DFT results

MnSn$_2$O$_2$Cl$_2$, sulfur incorporated on the chlorine sublattice ($\mathrm{S_{Cl}}$) in a sheet, substituted fraction x = 1/10 by r²SCAN (remark: not the ground state; doubtful) => WF 5.02 eV
ζ-Fe2N-type W$_2$C, phosphorus incorporated on the carbon sublattice ($\mathrm{P_{C}}$), 12.5% P doping by HISS+SOC (remark: doubtful: the cell isn't fully relaxed) => DOS within ~0.4 eV of E$_F$ 0.382 states/eV per atom